reaction dmbd* → CH3C(CH)C(CH2)CH3* + H* on Ru(0001), dmbd: 2,3-dimethylbutadiene
functional: RPBE//rev-vdW-DF2
energy barrier for the surface reaction from the adsorbed initial state: 0.25 eV
transition-state level on the energy profile, with the gas-phase reactant as zero: -0.43 eV

N$_{2}$H$_{4}$* → NH$_{2}$NH* + H* on Rh(111) precovered with 3.0 CH$_{2}$CHCH$_{2}$/nm², 1.01 nm² cell
functional: rev-vdW-DF2
remark: this method missed its lab check on clean surfaces' barriers
energy barrier for the surface reaction from the adsorbed initial state: 0.65 eV
E$_{a}$,rev (from separately adsorbed products): 1.11 eV
ΔΔE_TS (covered − clean, each vs. gas phase): 0.37 eV

SiH$_{2}$SiH$_{2}$(a) → 2 SiH$_{2}$(a) step on a tetragonal WSi$_{2}$(112) slab with Si termination
functional: r2SCAN+rVV10//rev-vdW-DF2
remark: the same calculation in rev-vdW-DF2 missed its lab check
energy barrier for the surface reaction from the adsorbed initial state: 0.89 eV

CH$_{2}$CH(CH)O(ads) → CH$_{2}$CH(C)O(ads) + H(ads) on the Mo(321) surface
functional: rev-vdW-DF2
remark: this method missed its lab check
energy barrier for the surface reaction from the adsorbed initial state: 0.33 eV

CoH(PF$_{3}$)$_{2}$(ads) → Co(PF$_{3}$)$_{2}$(ads) + H(ads) on the Co(0001) surface
functional: r2SCAN+rVV10//rev-vdW-DF2
remark: the same calculation in rev-vdW-DF2 missed its lab check
energy barrier for the surface reaction from the adsorbed initial state: 0.34 eV

HN(CH$_{3}$)$_{2}$* -> N(CH$_{3}$)$_{2}$* + H* on γ-TiAl(110) with Al termination
functional: RPBE//rev-vdW-DF2
energy barrier for the surface reaction from the adsorbed initial state: 1.25 eV
transition-state level on the energy profile, with the gas-phase reactant as zero: 0.69 eV

H atom transfer from adsorbed MoH$_{2}$ to the Si-terminated Mo$_{5}$Si$_{3}$(110) surface, leaving MoH*
functional: r2SCAN+rVV10//rev-vdW-DF2
remark: the same calculation in rev-vdW-DF2 missed its lab check
energy barrier for the surface reaction from the adsorbed initial state: 0.03 eV

the reaction CH3* → CH2* + H* on Ir(111) precovered with 7.8 CH3 per nm², 1.03 nm² cell
functional: RPBE//rev-vdW-DF2
energy barrier for the surface reaction from the adsorbed initial state: 0.38 eV
ΔΔE_TS (covered − clean, each vs. gas phase): 1.46 eV

elementary step CH$_{3}$C(CH)CH$_{2}$* → CH$_{3}$C(CH)CH* + H* at the Al/Ir-terminated (110) surface of IrAl
functional: RPBE//rev-vdW-DF2
energy barrier for the surface reaction from the adsorbed initial state: 0.46 eV

SiH$_{2}$F(ads) → SiH$_{2}$(ads) + F(ads) on the W(110) surface
functional: optB88-vdW//rev-vdW-DF2
remark: the same calculation in rev-vdW-DF2 missed its lab check
energy barrier for the surface reaction from the adsorbed initial state: 0.66 eV

O atom transfer from adsorbed HCO to the Si-terminated TaSi$_{2}$(10$\bar{1}$2) surface, leaving CH*
functional: RPBE//rev-vdW-DF2
energy barrier for the surface reaction from the adsorbed initial state: 0.25 eV

Cl transfer to the surface (SiCl$_{4}$* → SiCl$_{3}$* + Cl*) on the Si-terminated (112) slab of tetragonal MoSi$_{2}$ with a preadsorbed O layer of 12.1 atoms nm⁻², 1.24 nm² cell
functional: RPBE//rev-vdW-DF2
remark: the surface itself rearranges; the layer has a lower arrangement that the search missed; may include a further rebuilding of the surface; the reactant is unbound in this method, so this means little
energy barrier for the surface reaction from the adsorbed initial state: 1.36 eV

the reaction CH3OH* → CH2OH* + H* on Ni/Si-terminated NiSi(010) (axes b < a < c)
functional: optB88-vdW//rev-vdW-DF2
remark: the same calculation in rev-vdW-DF2 missed its lab check
energy barrier for the surface reaction from the adsorbed initial state: 1.38 eV
transition-state level on the energy profile, with the gas-phase reactant as zero: 0.53 eV

H atom transfer from adsorbed CH$_{3}$C(CH$_{2}$)CH$_{2}$ to the Si-terminated Mo$_{3}$Si(110) surface, leaving CH$_{3}$C(CH)CH$_{2}$*
functional: r2SCAN+rVV10//rev-vdW-DF2
remark: the same calculation in rev-vdW-DF2 missed its lab check
energy barrier for the surface reaction from the adsorbed initial state: 0.91 eV

ligand detachment step on RuAl(100) with Al termination (Ru(CH$_{3}$C(CH$_{2}$)CH$_{3}$)Cl(CO)$_{3}$* → RuCl(CO)$_{3}$* + CH$_{3}$C(CH$_{2}$)CH$_{3}$*)
functional: optB88-vdW//rev-vdW-DF2
remark: the same calculation in rev-vdW-DF2 missed its lab check; only an estimate, as no saddle converged
energy barrier for the surface reaction from the adsorbed initial state: 0.27 eV

reaction Rh(CH3C(O)CC(CH3)O)(acac)2* → Rh(acac)2* + CH3C(O)CC(CH3)O* on Al/Rh-terminated RhAl(110), acac: acetylacetonate
functional: r2SCAN+rVV10//rev-vdW-DF2
remark: the same calculation in rev-vdW-DF2 missed its lab check; the surface itself rearranges; close to its periodic image, so may depend on the cell's size; the barrier may be too low, as DFT didn't follow the whole path; the barrier may be far too high, as the path may not begin at the reactant's lowest pose; the saddle is mainly another motion than the bond's breaking
energy barrier for the surface reaction from the adsorbed initial state: 1.18 eV

the reaction Ti(CH3CH(CH3)O)3(NH2)* → Ti(CH3CH(CH3)O)2(NH2)* + CH3CH(CH3)O* on N/Ti-terminated TiN(100)
functional: r2SCAN+rVV10//rev-vdW-DF2
remark: the same calculation in rev-vdW-DF2 missed its lab check
energy barrier for the surface reaction from the adsorbed initial state: 1.82 eV

the reaction Si(CH3)(OC(CH3)(CHC(CH3)(O)))* → SiOC(CH3)(CHC(CH3)(O))* + CH3* on Cu(111)
functional: r2SCAN+rVV10//rev-vdW-DF2
remark: the same calculation in rev-vdW-DF2 missed its lab check
energy barrier for the surface reaction from the adsorbed initial state: 1.60 eV

reaction Mo((CH3)3CNH)(NH3)* → Mo((CH3)3CN)(NH3)* + H* on Mo/N-terminated β-Mo2N(001)
functional: r2SCAN+rVV10//rev-vdW-DF2
remark: the same calculation in rev-vdW-DF2 missed its lab check; the program warned about an electronic state; the barrier may be too low, as DFT didn't follow the whole path
energy barrier for the surface reaction from the adsorbed initial state: 1.15 eV

the reaction CH3NH2* → CH2NH2* + H* on Al-terminated Al3Ti(110)
functional: optB88-vdW//rev-vdW-DF2
remark: the same calculation in rev-vdW-DF2 missed its lab check
energy barrier for the surface reaction from the adsorbed initial state: 1.73 eV
transition-state level on the energy profile, with the gas-phase reactant as zero: 0.66 eV

surface reaction SiH$_{3}$OCH(CH$_{2}$N(CH$_{3}$)$_{2}$)(CH$_{3}$)(ads) → dmap(ads) + SiH$_{3}$(ads) on Ni(111), dmap: 1-dimethylamino-2-propoxide
functional: optB88-vdW//rev-vdW-DF2
remark: the same calculation in rev-vdW-DF2 missed its lab check; the path may rise further; it probably has a faster way to split; only an estimate, as no saddle converged; further bonds break past the saddle
energy barrier for the surface reaction from the adsorbed initial state: 0.16 eV
transition-state level on the energy profile, with the gas-phase reactant as zero: -0.77 eV

reaction Ni(iPr-dad)* → Ni(CH3CH(CH3)NCHCHNC(CH3)CH3)* + H* on Al/Ni-terminated NiAl(110), iPr-dad: 1,4-diisopropyl-1,4-diazabutadiene
functional: optB88-vdW//rev-vdW-DF2
remark: the same calculation in rev-vdW-DF2 missed its lab check
energy barrier for the surface reaction from the adsorbed initial state: 0.90 eV

Cl atom transfer from adsorbed SiH$_{2}$Cl to the Si-terminated NbSi$_{2}$(10$\bar{1}$2) surface, leaving SiH$_{2}$*
functional: rev-vdW-DF2
remark: this method missed its lab check
energy barrier for the surface reaction from the adsorbed initial state: 0.19 eV

elementary step CH$_{3}$NC(CH$_{3}$)NCH* → CH$_{3}$NC(CH$_{3}$)NC* + H* at the Co/Si-terminated (100) surface of CoSi
functional: RPBE//rev-vdW-DF2
remark: the saddle has no imaginary mode on a rigid slab; a much lower path may exist
energy barrier for the surface reaction from the adsorbed initial state: 1.14 eV

breakdown of Pt(CH$_{3}$)$_{3}$ already adsorbed on platinum (111) into Pt(CH$_{3}$)$_{2}$* and CH$_{3}$*
functional: r2SCAN+rVV10//rev-vdW-DF2
remark: the same calculation in rev-vdW-DF2 missed its lab check
energy barrier for the surface reaction from the adsorbed initial state: 0.62 eV

CH$_{3}$NH* → CH$_{3}$* + NH* on Si-terminated CoSi$_{2}$(111)
functional: rev-vdW-DF2
remark: this method missed its lab check
energy barrier for the surface reaction from the adsorbed initial state: 2.43 eV

reaction Ni(cyclo[CCHCHCHCH])(NO)* → Ni(NO)* + cyclo[CCHCHCHCH]* on Ni-terminated δ-Ni2Si(100) (axes b < a < c)
functional: rev-vdW-DF2
remark: this method missed its lab check
energy barrier for the surface reaction from the adsorbed initial state: 0.60 eV

elementary step ScI$_{2}$* → ScI* + I* at the Al/Sc-terminated (111) surface of Al$_{3}$Sc
functional: RPBE//rev-vdW-DF2
energy barrier for the surface reaction from the adsorbed initial state: 0.83 eV

cleavage of cyclo[CH(SiH)CHCHCHCH]* to C5H5* and SiH* over Si-terminated RhSi(011) (MnP-type cell with b < a < c)
functional: optB88-vdW//rev-vdW-DF2
remark: the same calculation in rev-vdW-DF2 missed its lab check
energy barrier for the surface reaction from the adsorbed initial state: 0.71 eV

splitting of chemisorbed SiH$_{3}$F into adsorbed SiH$_{3}$ and a fluorine adatom on Si-terminated C54-type TiSi$_{2}$(111)
functional: RPBE//rev-vdW-DF2
remark: the saddle has no imaginary mode on a rigid slab
energy barrier for the surface reaction from the adsorbed initial state: 0.54 eV
transition-state level on the energy profile, with the gas-phase reactant as zero: 0.63 eV

elementary step CH$_{3}$C(CH)CH$_{3}$* → CH$_{3}$C(C)CH$_{3}$* + H* at the Al/Co-terminated (110) surface of CoAl
functional: rev-vdW-DF2
remark: this method missed its lab check
energy barrier for the surface reaction from the adsorbed initial state: 0.06 eV